First-principles data

With r²SCAN, we obtain for Ba<sub>2</sub>H<sub>7</sub>InO<sub>7</sub> (C2/c, No. 15) an energy spacing of the two uppermost valence bands of 0.00 eV.
With r2SCAN+rVV10, we obtain for AuBaBiCa (F-43m, No. 216) an energy spacing of the two uppermost valence bands of 0.94 eV.
With r²SCAN, we obtain for xenotime ErPO₄ an energy spacing of the two uppermost valence bands of 0.06 eV.
With r2SCAN+rVV10, we obtain for Cs3Re3S4I4 (Fm-3m) an energy spacing of the two uppermost valence bands of 0.00 eV.
Calculations on C<sub>15</sub>H<sub>14</sub>O<sub>2</sub>S (P-1, No. 2) with r2SCAN+rVV10 yield an energy spacing of the two uppermost valence bands of 0.18 eV.
With r²SCAN, we obtain for F<sub>15</sub>LaZr<sub>3</sub> (R3m, No. 160) an energy spacing of the two uppermost valence bands of 0.02 eV.
With r²SCAN, we obtain for Mg2PdH4 (C2/c) an energy spacing of the two uppermost valence bands of 0.07 eV.
With r2SCAN+rVV10, we obtain for C16H17NO2S (P21) an energy spacing of the two uppermost valence bands of 0.00 eV.